DFT results

compound & symmetry & case & functional & remark & result & experiment \\
\hline
bixbyite indium(III) oxide & - & Mo–C complex (Mo$_\text{In}$–C$_\text{O}$) & hybrid DFT (HSE06) & the host may rearrange around C_O–Mo_In(+8); C_O–Mo_In(+8) may not be converged; C_O(+5) may not be converged; a level of C_O–Mo_In may be missing & E$_{b}$ (positive means attraction) for C$_\text{O}^{5+}$ + Mo$_\text{In}^{3+}$ → (C$_\text{O}$–Mo$_\text{In}$)$^{8+}$ -4.45 eV & - \\
SrRuB & No. 129 & - & r²SCAN+rVV10 & - & layer exfoliation energy 60.7 meV/Å^2; exfoliation energy 164 meV/atom; N(E$_{F}$) of the monolayer 0.66 per eV per atom; monolayer work function 3.29 eV; monolayer thickness excluding van der Waals radii 4.74 Å & - \\
(010)-oriented Ca$_{2}$AlSbO$_{6}$ surface & No. 14 & terminated by 2 O over Ca, from the bulk band edges & DFT (r2SCAN) & - & valence band maximum below the vacuum level 7.2 eV & - \\
Ag2Al2SeS3 & C2 & Se on Al's site & r²SCAN with HSE06 band edges & - & unpaired electron number in the q = +1 state 0.00; unpaired electron number in the q = 0 state 1; unpaired electron number in the q = -1 state 0.00; unpaired electron number in the q = -2 state 1; unpaired electron number in the q = -3 state 0.00 & - \\
baryte (barium sulfate) & - & (100) facet, terminated by O (out of 3 O) over S, 2 O (out of 3 O), BaO, BaO and 3 O & DFT (r2SCAN) & - & filled surface-state position with respect to the VB maximum 1.07 eV; lowest empty surface level below the bottom of the conduction band 0.68 eV; mean of the two principal surface stresses (tension positive) 0.4 N/m & - \\
ZrNb3O6 & R-3 & (10-11) surface, ending in O over O and ZrNb & DFT (r2SCAN) & - & surface energy 1.0 J m⁻² & - \\
Ac$_{2}$GeBr$_{2}$ & No. 164 & - & hybrid DFT (HSE06) & - & calculated band gap of the monolayer 0.99 eV & - \\
(11$\bar{2}$1)-oriented Ca$_{3}$AgAl$_{3}$Ge$_{2}$ surface & No. 189 & terminated by 2 Ge over 2 Ca and, on the other side, terminated by AgAl over Ca & DFT (r2SCAN) & - & mean surface energy γ 0.99 J m⁻²; mean tensile surface stress averaged over in-plane directions 0.9 N/m & - \\
Ag$_{4}$CdGe$_{2}$S$_{7}$ & No. 9 & neutral vacancy on the Ge sublattice (V$_\text{Ge}$), site 4a at 0.14 0.18 0.71, Ge-rich & DFT (r2SCAN) & - & ΔE$_{f}$ 2.6 eV & - \\
cadmium pyroborate & No. 2 & H interstitial (H$_\text{i}$) & DD-RSH-CAM & - & (+/-) CTL above the VBM 5.31 eV; (+/-) CTL below the CBM 0.96 eV & - \\
silicon carbide & No. 186 & B substitutional on C (B$_\text{C}$), site 2a at 0 0 0.17 & hybrid DFT (HSE06) & - & (+/0) CTL above the VBM 0.01 eV; (+/0) CTL below the CBM 2.86 eV; (0/-) CTL above the VBM 0.85 eV; (0/-) CTL below the CBM 2.02 eV & SiC (4H, P63mc): defect level above the valence band 647 meV (for B, acceptor, hexagonal site, photoluminescence); SiC (6H, P63mc): defect level above the valence band 0.73 eV (for B, deep boron acceptor, optical ionisation energy) \\
LiTlNd$_{2}$Mo$_{4}$O$_{16}$ & No. 15 & Zr substitutional on Nd (Zr$_\text{Nd}$), in the growth that favours it most & r²SCAN with HSE06 band edges & further charges may be stable & E$_{form}$ at the VBM (q = +1) -1.14 eV; E$_{form}$ at the VBM (q = 0) 1.84 eV & - \\
monoclinic ZrO2 & P21/c & Al on Zr's site next to Y on Zr's site & hybrid DFT (HSE06) & the host may rearrange around Al_Zr–Y_Zr(0) & net magnetic moment of the defect with charge 0 0 μB & - \\
Ag$_{2}$Al$_{2}$Se$_{3}$S & No. 5 & F substitutional on S (F$_\text{S}$) & hybrid DFT (HSE06) & - & (+/-) CTL above the VBM 1.89 eV; (+/-) CTL below the CBM 0.61 eV & - \\
(0001)-oriented yttrium(III) sulfate surface & No. 167 & terminated by Y over 3 O, from the bulk band edges & DFT (r2SCAN) & - & electron affinity χ 0.9 eV & - \\
Sr3Mn2O7 & I4/mmm & (001) surface, ending in O over Sr & r²SCAN+U & - & surface energy 0.6 J m⁻² & - \\